Calculated properties

Crystal & Space group & Theory & Lowest zone-center optical phonon frequency (negative if imaginary) [cm⁻¹] \\
\hline
NbCo2Cu & Fm-3m & PET-OMat-S (machine-learned potential) & 199.0 \\
WP$_4$ (tungsten phosphide) & C2/c & PET-MAD-S 1.6 (machine-learned potential) & 124.5 \\